DFT results

Compound  Symmetry  Case  Theory  Surface energy σ [J m⁻²]
Ge2O3(SO4)  Pmn21  (010) surface, ending in O (out of 3 O) over S, 2 O (out of 3 O) and O  r²SCAN+rVV10  0.11
UPdSn  #194  (11-20) face, outermost layer UPdSn, subsurface UPdSn  r2SCAN meta-GGA  1.23
BeSe  P42/mnm  (110) surface, ending in half a plane of Be2Se2 over Be  r2SCAN meta-GGA  0.46
BaLaAgSe$_{3}$  #63  (011) face, outermost layer Ag, subsurface Se  r²SCAN+rVV10  0.60
MgZn2N2  P-3m1  (01-11) surface, ending in N over MgZn2  r2SCAN meta-GGA  1.05
Sr$_{4}$AlNbO$_{8}$  #14  (100) face, outermost layer Sr, subsurface O  r2SCAN meta-GGA  0.89
NaCl-type gallium telluride  -  (100) face, outermost layer GaTe, subsurface GaTe  r2SCAN meta-GGA  0.23
ZrGa$_{2}$  #65  (110) face, outermost layer a half-occupied layer of Ga, subsurface Ga and Zr  r2SCAN meta-GGA  1.59
Hg$_{2}$TeS  #115  (100) face, outermost layer a half-occupied layer of HgTe, subsurface HgS  r²SCAN+rVV10  0.37
CaCu$_{4}$In  #216  (110) face, outermost layer a half-occupied layer of Cu, subsurface CaCu$_{2}$In  r2SCAN meta-GGA  1.25
Ba$_{2}$CaTe$_{3}$  #164  (10-11) face, outermost layer a half-occupied layer of Ca, subsurface Te  r²SCAN+rVV10  0.59
SrLaO  #12  (001) face, outermost layer LaO, subsurface Sr, Sr, LaO and LaO  r²SCAN+rVV10  0.61
CsCrP2O7  P21/c  (001) surface, ending in O over O and Cs  r²SCAN+U  0.62
CaMgSi2O6  C2/c  (110) surface, ending in O over Ca  r2SCAN meta-GGA  0.91
Ag$_{2}$SiS$_{3}$  #9  (010) face, outermost layer S, subsurface SiS  r2SCAN meta-GGA  0.42
c-zirconium(IV) nitride  #220  (100) face, outermost layer a half-occupied layer of Zr, subsurface 2 N  r2SCAN meta-GGA  2.10
CoNi7Si8  P-1  (01-1) surface, ending in Ni over Si, Ni, Si, Si and Ni  r2SCAN meta-GGA  2.11
VAs  Cmcm  (110) surface, ending in As over 2 V  r2SCAN meta-GGA  1.45
Sr2Rh  Fm-3m  (100) surface, ending in half a plane of Rh over 2 Sr  r2SCAN meta-GGA  0.74
columbite-type magnesium metavanadate  -  (100) face, outermost layer O, subsurface V  r2SCAN meta-GGA  1.15
TaVO4  P2/c  (001) surface, ending in 2 O over TaV  r²SCAN+U  1.60
NiPd$_{2}$  #139  (103) face, outermost layer NiPd$_{2}$, subsurface NiPd$_{2}$  r2SCAN meta-GGA  1.55
CrB-type scandium monosilicide  -  (001) face, outermost layer ScSi, subsurface ScSi  r2SCAN meta-GGA  1.46
AuCu3-type lanthanum tristannide  -  (110) face, outermost layer a half-occupied layer of Sn, subsurface LaSn  r2SCAN meta-GGA  0.65